[AM05] YAlN2 [P4/mmm]: softest optical mode frequency at q = 0 (negative if unstable) = -290.8 cm^-1
[MACE-MPA-0 (machine-learned potential)] Sn6SSe3Te2 [P3m1]: softest optical mode frequency at q = 0 (negative if unstable) = 29.64 cm^-1
[DFT (PBEsol)] C11b Cr2Al, +2% uniaxial strain parallel to [110]: softest optical mode frequency at q = 0 (negative if unstable) = 215.4 cm^-1
[DFT (PBEsol)] B4Sb3P [P-43m]: softest optical mode frequency at q = 0 (negative if unstable) = 130.0 cm^-1
[DFT (PBEsol)] CuAu-I ordered In0.5Ga0.5As [P-4m2], biaxially strained by -0.8% in the (001) plane: softest optical mode frequency at q = 0 (negative if unstable) = 57.24 cm^-1
[Tersoff (force field)] hexagonal-diamond Ge [P63/mmc], at 3 GPa: softest optical mode frequency at q = 0 (negative if unstable) = 111.7 cm^-1
[DFT (PBEsol)] ordered HgS0.5Se0.5 [P-4m2], at the lattice parameters of Cd2SSe: softest optical mode frequency at q = 0 (negative if unstable) = 12.50 cm^-1
[PBE+D3(BJ)] ZrTiS2Se2 [P3m1], biaxially strained by -3% in the (0001) plane: softest optical mode frequency at q = 0 (negative if unstable) = 36.95 cm^-1
[r2SCAN meta-GGA] LiSbSe2 [Cm]: softest optical mode frequency at q = 0 (negative if unstable) = 25.32 cm^-1
[PET-OMAD-S (machine-learned potential)] scandium niobium telluride ScNbTe2 [P-3m1]: softest optical mode frequency at q = 0 (negative if unstable) = 130.4 cm^-1
[r2SCAN meta-GGA] WTiC2 [P-6m2]: softest optical mode frequency at q = 0 (negative if unstable) = 255.8 cm^-1
[PBE+D3(BJ)] HfPtS2Se2 [Pm], +6.75% shear strain between [010] and [100]: softest optical mode frequency at q = 0 (negative if unstable) = 73.54 cm^-1